formula & space group & theory & remark & energy of mixing from CSi3 and CGe3 in the Pmmn structure [meV/atom] \\
\hline
CGeSi$_2$ & #31 & DFT-HSE06 & doubtful: it includes the strain energy of another functional's geometry & 7.753 \\